Computed values

Formula & Case & Method & Remark & O 1s binding energy shift without final-state effects, relative to the O average in the defect-free film [eV] & Initial-state O 1s core-level shift (CLS) from the same atom's binding energy in the pristine structure [eV] \\
\hline
In-Ga-Zn oxide (amorphous, 4:2:3 metal atomic ratio) & O atom (bonded to 3 In and 1 Zn; 2.97 Å from the defect) at an O vacancy with one H 3.7 Å away (charge -1; as H on metal; the missing O was bonded to 1 In, 1 Ga and 2 Zn; the metals nearest to the vacant site are Zn at 1.6 Å, In at 2.0 Å, In at 2.2 Å, Zn at 2.3 Å and Ga at 3.0 Å) & DFT-r2SCAN & not checked against measurements; a learned potential made the glass; it may ionize in a larger cell; metals trap two of the electrons, and in HSE06 such forms are almost never as stable as charge +1; without the cell's charged background, about 0.2 eV higher per unit of positive charge; with the core hole its sign may differ & 0.24 & 0.14 \\
indium zinc oxide (amorphous, 1 In per 1 Zn) & O atom (bonded to 2 In and 2 Zn; 2.69 Å from the defect) at interstitial H (charge -1; as H on metal; nearest metals Zn at 1.6 Å, In at 2.0 Å, Zn at 2.4 Å, Zn at 2.7 Å and Zn at 3.1 Å) & DFT-r2SCAN & not checked against measurements; a learned potential made the glass; usually not the lowest form at this charge; includes a lasting rearrangement of the glass; without the cell's charged background, about 0.2 eV higher per unit of positive charge; with the core hole its sign may differ & -0.20 & 0.06 \\
amorphous In-Ga-Zn oxide (In:Ga:Zn = 3:2:1) & O atom (bonded to 4 In; 3.91 Å from the defect) at interstitial H (charge -1; as a hydroxyl; nearest metals Ga at 2.4 Å, In at 2.5 Å, In at 2.8 Å, In at 3.0 Å and In at 3.6 Å) & DFT-r2SCAN & not checked against measurements; a learned potential made the glass; it may ionize in a larger cell; metals trap two of the electrons, and in HSE06 such forms are almost never as stable as charge +1; without the cell's charged background, about 0.2 eV higher per unit of positive charge; with the core hole its sign may differ & 0.10 & 0.12 \\
gallium zinc oxide (amorphous, 1 Ga per 1 Zn) & O atom (bonded to 2 Ga and 1 Zn; 3.46 Å from the defect) at interstitial H (charge -1; as a hydroxyl; nearest metals Zn at 2.4 Å, Zn at 2.5 Å, Ga at 2.6 Å, Zn at 2.7 Å and Ga at 2.9 Å) & DFT-r2SCAN & not checked against measurements; a learned potential made the glass; metals trap two of the electrons; without the cell's charged background, about 0.2 eV higher per unit of positive charge; with the core hole its sign may differ & 0.64 & 0.16 \\
In-Ga-Zn oxide (amorphous, 2:3:1 metal atomic ratio) & O atom (bonded to 1 In and 2 Ga; 3.60 Å from the defect) at an O vacancy (charge +2; the missing O was bonded to 1 In and 2 Ga; nearest metals In at 2.0 Å, Ga at 2.3 Å, Ga at 2.5 Å, Ga at 3.5 Å and Ga at 3.7 Å) & DFT-r2SCAN & not checked against measurements; a learned potential made the glass; includes a lasting rearrangement of the glass; without the cell's charged background, about 0.2 eV higher per unit of positive charge; with the core hole its sign may differ & -0.61 & -0.38 \\
indium zinc oxide (amorphous, 5 In per 1 Zn) & O atom (bonded to 3 In and 1 Zn; 3.37 Å from the defect) at an O vacancy holding two H (charge +2; as one H on metal and a hydroxyl; the missing O was bonded to 3 In; nearest metals In at 2.0 Å, In at 2.1 Å, In at 2.3 Å, Zn at 3.4 Å and In at 3.6 Å) & DFT-r2SCAN & not checked against measurements; a learned potential made the glass; without the cell's charged background, about 0.2 eV higher per unit of positive charge; with the core hole its sign may differ & 0.16 & 0.12 \\
indium gallium oxide (amorphous, 1 In per 5 Ga) & O atom (bonded to 4 Ga; 3.86 Å from the defect) at interstitial H (charge -1; as a hydroxyl; nearest metals Ga at 2.2 Å, In at 2.6 Å, Ga at 2.8 Å, Ga at 2.8 Å and Ga at 3.1 Å) & DFT-r2SCAN & not checked against measurements; a learned potential made the glass; metals trap two of the electrons, and in HSE06 such forms are almost never as stable as charge +1; includes a lasting rearrangement of the glass; without the cell's charged background, about 0.2 eV higher per unit of positive charge; with the core hole its sign may differ & -0.06 & -0.03 \\
amorphous In-Ga-Zn oxide (In:Ga:Zn = 1:3:6) & O atom (bonded to 2 In and 1 Zn; 3.04 Å from the defect) at an O vacancy with one H 4.0 Å away (charge -1; as H on metal; the missing O was bonded to 2 Ga and 2 Zn; the metals nearest to the vacant site are Ga at 1.3 Å, Zn at 1.8 Å, Zn at 2.0 Å, Zn at 3.1 Å and Ga at 3.6 Å) & DFT-r2SCAN & not checked against measurements; a learned potential made the glass; metals trap two of the electrons, and in HSE06 such forms are almost never as stable as charge +1; includes a lasting rearrangement of the glass; without the cell's charged background, about 0.2 eV higher per unit of positive charge; with the core hole its sign may differ & 0.34 & 0.10 \\
indium gallium oxide (amorphous, 1 In per 2 Ga) & O atom (bonded to 1 In and 2 Ga; 3.33 Å from the defect) at interstitial H (charge +1; as a hydroxyl; nearest metals Ga at 2.4 Å, Ga at 2.5 Å, In at 2.6 Å, Ga at 2.9 Å and In at 3.3 Å) & DFT-r2SCAN & not checked against measurements; a learned potential made the glass; includes a lasting rearrangement of the glass; without the cell's charged background, about 0.2 eV higher per unit of positive charge; with the core hole its sign may differ & -0.15 & -0.07 \\
gallium zinc oxide (amorphous, 1 Ga per 5 Zn) & O atom (bonded to 1 Ga and 3 Zn; 3.52 Å from the defect) at an O vacancy (charge 0; the missing O was bonded to 4 Zn; nearest metals Zn at 1.5 Å, Zn at 1.8 Å, Zn at 1.9 Å, Zn at 2.5 Å and Zn at 3.3 Å) & DFT-r2SCAN & not checked against measurements; a learned potential made the glass; with the core hole its sign may differ & 0.28 & 0.00 \\
amorphous In-Ga-Zn oxide (In:Ga:Zn = 10:1:1) & O atom (bonded to 3 In and 1 Zn; 3.86 Å from the defect) at interstitial H (charge +1; as a hydroxyl; nearest metals Zn at 2.5 Å, In at 2.7 Å, In at 2.8 Å, In at 2.8 Å and In at 3.4 Å) & DFT-r2SCAN & not checked against measurements; a learned potential made the glass; without the cell's charged background, about 0.2 eV higher per unit of positive charge; with the core hole its sign may differ & -0.44 & 0.03 \\
In-Ga-Zn oxide (amorphous, 1:1:2 metal atomic ratio) & O atom (bonded to 1 In, 1 Ga and 2 Zn; 2.76 Å from the defect) at interstitial H (charge -1; as H on metal; nearest metals Zn at 1.6 Å, In at 1.9 Å, Ga at 2.5 Å, Ga at 3.0 Å and Ga at 3.4 Å) & DFT-r2SCAN & not checked against measurements; a learned potential made the glass; usually not the lowest form at this charge; includes a lasting rearrangement of the glass; without the cell's charged background, about 0.2 eV higher per unit of positive charge; with the core hole its sign may differ & 0.26 & -0.04 \\